Calculations on the gas-phase dissociative electron attachment e⁻ + SiH2(OSiH3) → SiH2⁻ + SiH3O with B2GP-PLYP-D3(BJ)//ωB97X-D3(BJ) (remark: not checked against measurements) yield a minimum energy thermochemically required for the reaction at 0 K of 3.59 eV.